Formula, Method, Defect level above the VBM [eV], Capture barrier for holes [eV], T_peak (DLTS) [K], Rate coefficient for radiative electron capture [10⁻¹³ cm³/s]
GaN doped with arsenic, VASP (PBE+U), 0.2697, 0.00325, 128, 7.06